Within DFT-r2SCAN, Mg2Rh2Hg (space group Cmcm) is found to have a total magnetic moment per atom of 0.00 μB/atom.

Hf4MoTe4 (space group I4/m) was studied in DFT-r2SCAN, where its average volume per atom equals 23.6 Å³/atom.

Within r²SCAN+rVV10, Zr2Si2TeSe (space group P4mm) is found to have a ⟨γ⟩_Wulff of 0.64 J/m², a dominant facet family's share of the equilibrium crystal shape (ECS) area of 70 %, a flatness of the equilibrium crystal habit of 4.88, an equilibrium crystal shape (ECS) elongation of 1, a Wulff crystal sphericity of 0.63 and a formation energy of a 5 nm nanoparticle of -0.907 eV per atom.

YCl3 (yttrium chloride) (space group P63/mmc) was studied in DFT-HSE06, where its computed smallest direct band-gap energy Eg,dir equals 4.71 eV and its computed energy gap including spin-orbit interaction equals 4.71 eV.